Computed values

formula & system & functional & remark & result \\
\hline
Mo((CH$_3$)$_3$CN)2Cl$_2$* → Mo(CH$_3$C(CH$_2$)(CH$_3$)N)((CH$_3$)$_3$CN)Cl$_2$* + H* on Mo(110) with 11.4 O nm⁻² preadsorbed & 1.75 nm² cell & optB88-vdW//rev-vdW-DF2 & the same calculation in rev-vdW-DF2 missed its lab check on clean surfaces' barriers; the layer rearranges into a higher form than its reference, and a lower one may exist; it may split as it lands; the layer has a lower arrangement that the search missed; the barrier may be too high, as the path starts above the reactants' lowest state & barrier height from the adsorbed reactant to the transition state 1.57 eV \\
the reaction Al(C2H5)3* → Al(C2H5)2* + C2H5* on Al-terminated RuAl(100) precovered with 7.4 CO per nm² & 1.07 nm² cell & optB88-vdW//rev-vdW-DF2 & the same calculation in rev-vdW-DF2 missed its lab check on clean surfaces' barriers; the layer rearranges into a lower form than its reference; the barrier may be too high, as the path starts above the reactants' lowest state; the surface itself rearranges; the layer rearranges into a higher form than its reference, and a lower one may exist; an earlier saddle may be higher & barrier height from the adsorbed reactant to the transition state 0.79 eV \\
loss of one Cl ligand from Al(CH$_3$CH(CH$_2$)CH$_3$)Cl$_2$* to form Al(CH$_3$CH(CH$_2$)CH$_3$)Cl* and Cl* on NiAl(100) with Al termination & - & optB88-vdW//rev-vdW-DF2 & the same calculation in rev-vdW-DF2 missed its lab check & barrier height from the adsorbed reactant to the transition state 0.22 eV; apparent activation barrier, referenced to the gas-phase reactant -2.60 eV \\
(CH3)2NNH2* → N(CH3)2* + NH2* on the Ru(0001) surface with 1.9 (Cp) nm⁻² preadsorbed & 1.59 nm² surface supercell & rev-vdW-DF2 & this method missed its lab check on clean surfaces' barriers & barrier height from the adsorbed reactant to the transition state 0.37 eV \\
the reaction Rh(hfac)* → Rh(CF3C(O)CC(CF3)O)* + H* on Rh(100) & hfac: hexafluoroacetylacetonate & r2SCAN+rVV10//rev-vdW-DF2 & the same calculation in rev-vdW-DF2 missed its lab check; a bond is so stretched that an adsorbate may be little more than its pieces; the barrier may be far too high, as the path may not begin at the reactant's lowest pose & barrier height from the adsorbed reactant to the transition state 0.86 eV \\
SiH$_4$* → SiH$_3$* + H* on CoSi(100) (Co/Si-terminated) with 3.2 nm⁻² of preadsorbed N,N'-dimethylacetamidinate & 1.56 nm² cell, Me-amd: N,N'-dimethylacetamidinate & RPBE//rev-vdW-DF2 & it may split as it lands; the layer has a lower arrangement that the search missed; the reactant is unbound in this method, so this means little & barrier height from the adsorbed reactant to the transition state 0.46 eV \\
the reaction CuO(cod)* → CuO* + cod* on Cu(111) & cod: 1,5-cyclooctadiene & r2SCAN+rVV10//rev-vdW-DF2 & the same calculation in rev-vdW-DF2 missed its lab check; the saddle has no imaginary mode on a rigid slab & barrier height from the adsorbed reactant to the transition state 1.23 eV \\
Al(C$_2$H$_5$)I$_2$(ads) → Al(C$_2$H$_5$)I(ads) + I(ads) on Al-terminated D023-ZrAl$_3$(110) & - & rev-vdW-DF2 & this method missed its lab check & barrier height from the adsorbed reactant to the transition state 0.07 eV; apparent activation barrier, referenced to the gas-phase reactant -2.12 eV \\
the reaction Hf(N(CH3)2)2CpN* → Hf(N(CH3)2)2(Cp)* + N* on Hf/N-terminated HfN(100) & - & r2SCAN+rVV10//rev-vdW-DF2 & the same calculation in rev-vdW-DF2 missed its lab check; only an estimate, as no saddle converged & barrier height from the adsorbed reactant to the transition state 2.41 eV \\
elementary step Al(CH$_3$CH(CH$_2$)CH$_3$)(C5H5)* -> Al(C5H5)* + CH$_3$CH(CH$_2$)CH$_3$* over Al-terminated Ni$_2$Al$_3$(10$\bar{1}$1) & - & r2SCAN+rVV10//rev-vdW-DF2 & the same calculation in rev-vdW-DF2 missed its lab check & barrier height from the adsorbed reactant to the transition state 0.57 eV \\
SiH$_2$Cl$_2$(ads) → SiH$_2$Cl(ads) + Cl(ads) on NbSi$_2$(10$\bar{1}$2) (Si termination, Si precoverage 13.7 nm⁻²) & 1.53 nm² cell & RPBE//rev-vdW-DF2 & the layer has a lower arrangement that the search missed; the reactant is unbound in this method, so this means little & barrier height from the adsorbed reactant to the transition state 0.83 eV \\
reaction Ti(N(CH3)2)2Cl2* → Ti(N(CH3)2)2Cl* + Cl* on Si-terminated C54-TiSi2(111) precovered with 8.8 Cl per nm² & 1.36 nm² cell & optB88-vdW//rev-vdW-DF2 & the same calculation in rev-vdW-DF2 missed its lab check on clean surfaces' barriers; the surface itself rearranges; the layer rearranges into a lower form than its reference; the barrier may be too high, as the path starts above the reactants' lowest state; the saddle has no imaginary mode on a rigid slab; counts from the reactant's rearranged layer; the top may be too high, as its layer is in a higher form than the reactant's; the search may have missed a lower arrangement of the layer; may include a further rebuilding of the surface & barrier height from the adsorbed reactant to the transition state 1.85 eV \\